Computed values

B4 Sn1 Zn1 [Pmmm], at p = 16 GPa
functional: GGA-PBEsol
maximum first-shell Sn–neighbour separation r$_{max}$: 2.523 angstrom
volume change: -9.020 %

Lu2 Sc1 Tl9 [P$\bar{3}$m1]
functional: PET-MAD-S 1.6 (machine-learned potential)
elastic tensor component C$_{44}$: 9.42 GPa
ν (Hill average): 0.398
aggregate compressional wave velocity V$_{P}$: 2.324 km s⁻¹
transverse sound velocity v$_{t}$ of the polycrystalline aggregate: 0.957 km s⁻¹
Debye temperature from elastic constants: 109.8 K

Fe4Co3Pt [P4/mmm]
functional: AM05
E$_{f}$: -0.04 eV per atom

Ca2 O6 Sn1 Zr1 [I4/m]
functional: GGA-PBEsol
remark: doubtful
hole effective mass m$_{h}$* harmonically averaged over directions: 1.441 m_e

ordered PbZr$_{0.5}$Ti$_{0.5}$O$_{3}$ [Cm]
functional: GGA-PBEsol
remark: doubtful
electron effective mass: 0.37 m_e

c-boron nitride
functional: DFT-LDA
VRH shear modulus G: 405.2 GPa
Young's modulus (Voigt–Reuss–Hill average): 905.3 GPa
measured: shear modulus = 409 GPa (cubic, isotropic average), Young's modulus = 909 GPa (cubic (c-BN))

antimony(III) telluride, freestanding sheet
functional: DFT-LDA
a-axis lattice constant: 4.194 angstrom
lattice parameter b: 10.36 angstrom
mean distance to the closest neighbouring atom: 2.895 angstrom
thickness d from the bottommost to the topmost atom: 6.440 angstrom
shortest Sb–neighbor distance in the first coordination shell: 2.832 angstrom
maximum first-shell Sb–neighbour separation r$_{max}$: 3.273 angstrom

Cl8 Li6 Zn1 [Fm$\bar{3}$m]
functional: GGA-PBE
calculated E$_{g}$ (direct): 4.411 eV